1. Zn_Ti in a-Ru50Ti50, mean across local environments, one per site: RPBE on r2SCAN geometries (remark: not checked against measurements; a learned potential made the glass; only 1 site gave a value; sites were chosen for an easy hop of the host's atom) binding energy to a neighboring Ti vacancy (positive = attractive) 0.02 eV, jump barrier into an adjacent titanium vacancy 0.85 eV